crystal  case  method  d(Ir–F) for the bond broken by the reaction [Å]  Ir-F MBO (bond broken on reaction)  d(H–O) for the bond broken by the reaction [Å]  H-O MBO (bond broken on reaction)  Ir-O bond distance (bond that forms during the reaction) [Å]  iridium-oxygen bond order from Mayer analysis for the bond that the reaction forms
reactant complex (RC) for IrF₆ + CH₃C(O)OH → Ir(CH₃C(O)O)F₅ + HF (protolysis, gas phase)  spin quartet  ωB97X-D3(BJ)  2.01  0.46  1.15  0.58  3.72  0.00